First-principles data

compound, space group, method, result
ThSb₂, #129, r²SCAN+rVV10, mean Bader charge (Th) 1.75 e; mean Bader charge (Sb) -0.88 e
Cs₂GeSe₄, #12, r²SCAN+rVV10, gap slope with pressure -59.1 meV/GPa; calculated gap slope with log volume 0.96 eV; calculated least direct gap slope with log volume 2.03 eV; hydrostatic bulk modulus 16.3 GPa
Ni₂Pt₆Al, #136, r2SCAN meta-GGA, magnetisation 0.22 T; spin polarisation at Fermi level -29 %
Mg₂NiPd, #123, r2SCAN meta-GGA, colour CIELAB (L*) 82; colour CIELAB (a*) 1; colour CIELAB (b*) 0.00; colour CIELAB (C*) 1